## monoclinic SnCu2In2(001) surface in C2/c, monoclinic, thickness t = 5.7 Å
PBEsol results
mean distance to the closest neighbouring atom: 2.549 angstrom
extent of the slab's atomic coordinates along the surface normal: 4.040 angstrom
smallest interatomic separation: 2.470 angstrom

## orthorhombic Sc3Si(010) surface in Pnma, orthorhombic, thickness t = 12.6 Å
r2SCAN results
mean distance to the closest neighbouring atom: 2.717 angstrom
extent of the slab's atomic coordinates along the surface normal: 11.54 angstrom
smallest interatomic separation: 2.678 angstrom

## tetragonal AlTa2(101) surface in I4/mcm, tetragonal, thickness t = 5.9 Å
r2SCAN results
mean distance to the closest neighbouring atom: 2.651 angstrom
extent of the slab's atomic coordinates along the surface normal: 4.502 angstrom
smallest interatomic separation: 2.623 angstrom

## monoclinic Ni4Pd3Co2(001) surface in C2/m, monoclinic, thickness t = 11.0 Å
PBEsol results
mean distance to the closest neighbouring atom: 2.438 angstrom
extent of the slab's atomic coordinates along the surface normal: 9.444 angstrom
smallest interatomic separation: 2.337 angstrom

## tetragonal La5P4S(001) surface in I4/mmm, tetragonal, thickness t = 14.9 Å
r2SCAN results
mean distance to the closest neighbouring atom: 2.968 angstrom
extent of the slab's atomic coordinates along the surface normal: 11.97 angstrom
smallest interatomic separation: 2.955 angstrom

## hexagonal Al3Cr(0001) surface in P63/mmc, hexagonal, thickness t = 4.5 Å
PBEsol results
mean distance to the closest neighbouring atom: 2.643 angstrom
extent of the slab's atomic coordinates along the surface normal: 2.517 angstrom
smallest interatomic separation: 2.643 angstrom

## orthorhombic SnNi2Sb(100) surface in Pbcm, orthorhombic, thickness t = 7.9 Å
r2SCAN results
mean distance to the closest neighbouring atom: 2.522 angstrom
extent of the slab's atomic coordinates along the surface normal: 5.960 angstrom
smallest interatomic separation: 2.480 angstrom

## tetragonal Al5Pd2Zr(100) surface in I4/mmm, tetragonal, thickness t = 4.1 Å
r2SCAN results
mean distance to the closest neighbouring atom: 2.561 angstrom
extent of the slab's atomic coordinates along the surface normal: 2.153 angstrom
smallest interatomic separation: 2.503 angstrom

## rhombohedral CrV3Se8 in R-3m, rhombohedral, atomically thin sheet, layer count 2
r²SCAN+rVV10 results
mean distance to the closest neighbouring atom: 2.490 angstrom
out-of-plane distance between the outermost atoms: 9.322 angstrom
mean layer spacing: 6.260 angstrom

## SrRuAlO6 in P312, (11-20) surface, 5.0 Å film
PBEsol results
mean distance to the closest neighbouring atom: 1.853 angstrom
extent of the slab's atomic coordinates along the surface normal: 6.384 angstrom
smallest interatomic separation: 1.663 angstrom

## MgCd2Cl6 in C2/m, sheet, 3 layers
HSE06+D3 results
mean distance to the closest neighbouring atom: 2.567 angstrom
out-of-plane distance between the outermost atoms: 14.75 angstrom
mean layer spacing: 5.920 angstrom

## orthorhombic antiperovskite Ba3SiO(001) surface, thickness t = 3.7 Å
HSE06 results
mean distance to the closest neighbouring atom: 2.705 angstrom
extent of the slab's atomic coordinates along the surface normal: 2.207 angstrom
smallest interatomic separation: 2.508 angstrom